Within a mean-field microkinetic model on r2SCAN+rVV10//rev-vdW-DF2 (worse than guessing on published processes), the Rh(EtCp)(chd)/H2O thermal ALD process for Rh on Rh(100) (doses: 10 Pa for 2 s then 100 Pa for 10 s, with 5 s purges, chd: 1,3-cyclohexadiene) (remark: this model missed its lab check; the model has no sink for the precursor's carbon, so any that stays limits growth; saturation is unsure, as dense layers rebuild the surface; no growth of Rh, with solid C favoured; that may be false, as this functional puts deposition too far uphill) is found to have a net growth per cycle (GPC) of Rh at 100 °C of 0.00 atoms/nm² and a net growth per cycle (GPC) of Rh at 200 °C of 0.0061 atoms/nm².